First-principles data

SCAN gives NbSi3C2Ge2 (space group No. 156) (at 6 GPa) a density of states N(E) averaged over approximately EF ± 0.4 eV of 0.340 states/eV per atom.
PBEsol predicts that BaSr2Ge3O9 (space group P4/mmm) (+3% biaxial strain in the (110) plane) has a density of states N(E) averaged over approximately EF ± 0.4 eV of 0.194 states/eV per atom, a strain energy per atom of 22.45 meV per atom and an average of the two in-plane principal stresses (tension taken as positive) of 10.29 GPa.
RPBE predicts that TaC (space group No. 186) has a density of states N(E) averaged over approximately EF ± 0.4 eV of 0.374 states/eV per atom.
PBE predicts that Ti4W3IrSi8 (space group Pm) has a density of states N(E) averaged over approximately EF ± 0.4 eV of 0.630 states/eV per atom.
PBE predicts that Sr10Ge3Si3 (space group No. 22) (+3% biaxial strain in the (100) plane) (remark: doubtful) has a density of states N(E) averaged over approximately EF ± 0.4 eV of 0.436 states/eV per atom.
PBE gives TlFe3S3 (space group No. 176) a density of states N(E) averaged over approximately EF ± 0.4 eV of 0.523 states/eV per atom, an electron spin polarization in an energy window around EF of 8.61 % and a maximum atom-resolved spin moment of 1.974 μB.
LDA predicts that SrPdO2 (space group P4/mmm) (remark: doubtful) has a density of states N(E) averaged over approximately EF ± 0.4 eV of 0.436 states/eV per atom.
PBE+D3(BJ) predicts that NbWS4 (space group P-3m1) (remark: doubtful) has a density of states N(E) averaged over approximately EF ± 0.4 eV of 0.346 states/eV per atom.
SCAN predicts that TaTi2HfSi8 (space group No. 6) has a density of states N(E) averaged over approximately EF ± 0.4 eV of 0.342 states/eV per atom.
As measured, AlFe3 (bcc, CsCl superlattice) has an ordered moment of 2.14 μB (for Fe, Fe II site). PBEsol gives L12 AlFe3 (spins ferromagnetic) a density of states N(E) averaged over approximately EF ± 0.4 eV of 0.735 states/eV per atom, an electron spin polarization in an energy window around EF of -20.31 % and a maximum atom-resolved spin moment of 2.257 μB.
LAK predicts that Co12Hf2P7 (space group No. 174) (spins ferromagnetic) has a density of states N(E) averaged over approximately EF ± 0.4 eV of 0.358 states/eV per atom, an electron spin polarization in an energy window around EF of 17.61 % and a maximum atom-resolved spin moment of 1.529 μB.
rSCAN gives TaSi5C3Ge3 (space group No. 156) a density of states N(E) averaged over approximately EF ± 0.4 eV of 0.297 states/eV per atom.
r2SCAN+D3(BJ) gives TaMo3S5Te3 (space group Pm) a density of states N(E) averaged over approximately EF ± 0.4 eV of 0.291 states/eV per atom.
PBEsol gives Co9NbTi2 (space group No. 65) (+3.6% uniaxial strain along [100], other dimensions held) a density of states N(E) averaged over approximately EF ± 0.4 eV of 1.401 states/eV per atom, a strain energy per atom of 17.87 meV per atom and a stress along the uniaxial loading direction (positive for tension) of 14.05 GPa.
PBEsol predicts that Fe6ZrSi6 (space group No. 65) (+2.25% uniaxial strain along [1-100], other dimensions held) (remark: doubtful) has a density of states N(E) averaged over approximately EF ± 0.4 eV of 0.860 states/eV per atom and a maximum atom-resolved spin moment of 1.405 μB.
PBE gives Hf6CN5 (space group No. 12) (-0.8% uniaxial strain along [100]) a density of states N(E) averaged over approximately EF ± 0.4 eV of 0.267 states/eV per atom, a strain energy per atom of 1.235 meV per atom and a stress along the uniaxial loading direction (positive for tension) of -4.081 GPa.
r2SCAN predicts that HfZrTi2Se8 (space group Pmm2) (-2% biaxial strain in the (001) plane) (remark: doubtful: the average over energy may be far from the value at the Fermi level itself, and can even change the other way) has a density of states N(E) averaged over approximately EF ± 0.4 eV of 0.270 states/eV per atom.
optB88-vdW gives NbMoS4 (space group P-3m1) (-0.8% biaxial strain in the (0001) plane) (remark: doubtful: the average over energy may be far from the value at the Fermi level itself, and can even change the other way) a density of states N(E) averaged over approximately EF ± 0.4 eV of 0.354 states/eV per atom.
PBE predicts that Nb2W2S5TeSe2 (space group Pm) (+2.25% shear strain between [010] and [100]) has a density of states N(E) averaged over approximately EF ± 0.4 eV of 0.338 states/eV per atom.
TPSS gives Al6Rh2NiRu3 (space group No. 65) a density of states N(E) averaged over approximately EF ± 0.4 eV of 0.408 states/eV per atom.
r2SCAN predicts that Cr4Mo4CN7 (space group No. 156) (remark: doubtful) has a density of states N(E) averaged over approximately EF ± 0.4 eV of 0.568 states/eV per atom.
PBE+D3(BJ) predicts that Nb3ReS4Se4 (space group No. 156) has a density of states N(E) averaged over approximately EF ± 0.4 eV of 0.696 states/eV per atom.
AM05 gives PtRuCo2Si8 (space group No. 25) a density of states N(E) averaged over approximately EF ± 0.4 eV of 0.395 states/eV per atom.
PBE predicts that V2TiWO8 (space group No. 10) (at 4 GPa) has a density of states N(E) averaged over approximately EF ± 0.4 eV of 0.460 states/eV per atom, an electron spin polarization in an energy window around EF of 76.48 % and a maximum atom-resolved spin moment of 1.365 μB.